First-principles data

r2SCAN predicts that Al4Mo3Ge2 (C2, no. 5) has a shortest Mo–Ge distance of 2.60 Å, a shortest Mo–Al distance of 2.61 Å, a shortest Al–Al bond length of 2.62 Å and a shortest Al–Ge distance of 2.62 Å.

r2SCAN predicts that Cr12BP3 (P1, no. 1) has a shortest Cr–B distance of 2.18 Å and a shortest Cr–P distance of 2.30 Å.

r2SCAN predicts that Ta3HfC2 (P-3m1, no. 164) has a shortest Ta–C distance of 2.19 Å and a shortest Hf–C distance of 2.27 Å.

r²SCAN+rVV10 gives PdSBr3 (C2/c, no. 15) a shortest S–S bond length of 1.90 Å, a shortest Pd–S distance of 2.40 Å and a shortest Pd–Br distance of 2.42 Å.

r²SCAN+rVV10 predicts that ZnRbSbTe3 (Cmcm, no. 63) has a shortest Zn–Te distance of 2.64 Å, a shortest Sb–Te distance of 3.03 Å and a shortest Rb–Te distance of 3.68 Å.

r2SCAN gives Pt8Ge2B (C2/m) a shortest Pt–B distance of 2.10 Å and a shortest Pt–Ge distance of 2.43 Å.

r2SCAN predicts that IrRh2Ni5 (I4/mmm, no. 139) has a shortest Ni–Ir distance of 2.57 Å, a shortest Ni–Ni bond length of 2.57 Å and a shortest Ni–Rh distance of 2.57 Å.

r²SCAN+rVV10 gives Cs3LiBr4 (Pnma) a shortest Li–Br distance of 2.49 Å and a shortest Cs–Br distance of 3.45 Å.